DFT results

Compound; Space group; System; Functional; Remark; Result
Cu2C3S3; P-1; -; r2SCAN; -; "lattice parameter a 3.885 angstrom; b lattice parameter 8.235 angstrom; length of lattice vector c 8.319 angstrom"
ZrTi₄; I4/m, no. 87; -; EAM (force field); -; "polycrystalline shear modulus in the Voigt-Reuss-Hill approximation 31.19 GPa; E_Hill 84.63 GPa; stiffness matrix element C11 131.6 GPa; stiffness matrix element C12 73.99 GPa; stiffness matrix element C13 90.01 GPa; stiffness matrix element C33 115.0 GPa"
FrYS2; R-3m; -; HSE06; -; "stiffness matrix element C44 23.55 GPa; Hill-averaged Poisson ratio 0.248; speed of sound (longitudinal, polycrystalline) 3.879 km s⁻¹; polycrystalline transverse sound velocity 2.246 km s⁻¹; elastic-constant Debye temperature TD 239.4 K"
Sn₅HgSe₆; C2/m, no. 12; neutral tin vacancy (V_{Sn}) (site 1 of 3), 36-site supercell; r2SCAN; -; DOS near EF (about ±0.4 eV) 0.318 states/eV per atom
Mg₂Si; Fm3̄m, no. 225; niobium dopant on a magnesium site (Nb_{Mg}), with 2.5% niobium; r2SCAN; -; "lattice parameter a 6.328 angstrom; average nearest-neighbor distance at the 4-coordinate dopant site 2.646 angstrom; ΔV_atom/V_atom -0.491 %"
YAu4Sn; P4/mmm; neutral Sn vacancy, 24-atom cell, from the pure elements; rMS-RPBEl; doubtful: it includes the strain energy of another functional's geometry; formation energy E_f 1.27 eV
K₂MnCl₄Br₂; I4/mmm, no. 139; (101) face, film 5.7 angstroms in thickness; HSE06; -; "average nearest-neighbour interatomic distance 2.529 angstrom; film thickness (nucleus to nucleus) 3.210 angstrom; shortest interatomic contact 2.278 angstrom"
Nb₂Sn₃S₆Se₄; Cm, no. 8; -; rVV10; -; volume per atom 24.6 A^3/atom
CsNaPH; P3m1, no. 156; -; r2SCAN+D3(BJ); doubtful: it includes the strain energy of another functional's geometry; formation energy -0.46 eV atom⁻¹
Zr6GeBi2; P-62m; (10-10) surface, 6.6 Å film; HISS; -; electron work function 3.68 eV
NiAl₁₂; Im3̄, no. 204; neutral aluminum on the nickel site (Al_{Ni}), 52-site supercell; HISS; -; DOS near EF (about ±0.4 eV) 0.304 states/eV per atom
CdZn₂S₂Se; R3m, no. 160; (112̄0) face, film 9.8 angstroms in thickness; HSE06; -; "average nearest-neighbour interatomic distance 2.372 angstrom; film thickness (nucleus to nucleus) 8.932 angstrom; shortest interatomic contact 2.249 angstrom"